Simulation summary

Crystal	Space group	Case	Theory	Remark	Result
monoclinic ZrO2	P2_1/c	F-Y pair (F_O–Y_Zr), most favourable atomic arrangement for each defect charge	HSE06 hybrid DFT	the supercell may bias an open shell's anisotropy; not checked against measurements	strain derivative of the defect formation energy, dE_f/dε, for biaxial tension in the (001) plane, q = +1, EF at the VBM -93 meV/%; strain sensitivity of the charged-state formation energy at the VBM, q = +1, uniaxial tensile stress along [100], signed per unit tensile strain -24 meV/%
α-Al2O3	R-3c	Ge on Al's site next to a vacancy of Al, in its lowest form at each charge	DD-r²SCAN	the spin is unsure; the supercell may bias an open shell's anisotropy; not checked against measurements	biaxial strain coefficient of the formation energy, (001) plane, tensile strain positive, charge state q = 0 -62 meV/%; rate of change of the formation energy with uniaxial-stress tensile strain along [100], q = 0, lowest value over orientations -38 meV/%; rate of change of the formation energy with uniaxial-stress tensile strain along [100], q = 0, highest value over orientations -10 meV/%
HfO2	Pca21	La on Hf's site next to Mg on Hf's site, in its lowest form at each charge	DD-r²SCAN	the supercell may bias an open shell's anisotropy; not checked against measurements	biaxial strain coefficient of the formation energy, (001) plane, tensile strain positive, charge state q = 0 -154 meV/%; strain coefficient of the formation energy for uniaxial stress along [100], tension positive, charge state q = 0 60 meV/%
ordered Hf0.5Zr0.5O2	Pc	Al-Ta pair (Al_Zr–Ta_Hf), chemically ordered alloy, most stable configuration at every charge state	r2SCAN meta-GGA	the supercell may bias an open shell's anisotropy; not checked against measurements	strain derivative of the defect formation energy, dE_f/dε, for biaxial tension in the (001) plane, q = -1, EF at the VBM 135 meV/%; strain sensitivity of the charged-state formation energy at the VBM, q = -1, uniaxial tensile stress along [100], signed per unit tensile strain 49 meV/%
rutile SnO2	P4_2/mnm	Tc-on-Sn substitution (Tc_Sn), most favourable atomic arrangement for each defect charge	HSE06 hybrid DFT	the supercell may bias an open shell's anisotropy; not checked against measurements	strain derivative of the defect formation energy, dE_f/dε, for biaxial tension in the (001) plane, q = +2, EF at the VBM 107 meV/%; strain sensitivity of the charged-state formation energy at the VBM, q = +2, uniaxial tensile stress along [100], signed per unit tensile strain 22 meV/%
bixbyite In2O3	Ia-3	Zr on In's site next to interstitial O, in its lowest form at each charge	HSE06 hybrid DFT	the pair may not be bound; the supercell may bias an open shell's anisotropy; not checked against measurements	biaxial strain coefficient of the defect formation energy ((001) plane, tensile positive), lowest value over all orientations, charge state +2, Fermi energy at the valence-band edge -133 meV/%; biaxial strain coefficient of the defect formation energy ((001) plane, tensile positive), highest value over all orientations, charge state +2, Fermi energy at the valence-band edge -80 meV/%; minimum ∂E_form/∂ε over orientations, uniaxial tension along [110] with lateral relaxation, charge state +2, Fermi level at Ev -71 meV/%; maximum strain derivative of the defect formation energy over orientations, uniaxial tension along [110], charge state +2, Fermi level at the VBM -16 meV/%
HfSiO4	I4_1/amd	La-vacancy pair (La_Hf–V_O), most favourable atomic arrangement for each defect charge	DD-r²SCAN	the supercell may bias an open shell's anisotropy; not checked against measurements	strain derivative of the defect formation energy, dE_f/dε, for biaxial tension in the (001) plane, q = -2, EF at the VBM -213 meV/%; minimum ∂E_form/∂ε over orientations, uniaxial tension along [100] with lateral relaxation, charge state -2, Fermi level at Ev -152 meV/%; maximum strain derivative of the defect formation energy over orientations, uniaxial tension along [100], charge state -2, Fermi level at the VBM -50 meV/%
α-quartz SiO2	-	C-P pair (C_O–P_Si), most favourable atomic arrangement for each defect charge	r2SCAN meta-GGA	the supercell may bias an open shell's anisotropy; not checked against measurements	biaxial strain coefficient of the formation energy, (001) plane, tensile strain positive, charge state q = 0 -7 meV/%; rate of change of the formation energy with uniaxial-stress tensile strain along [100], q = 0, lowest value over orientations -22 meV/%; rate of change of the formation energy with uniaxial-stress tensile strain along [100], q = 0, highest value over orientations 23 meV/%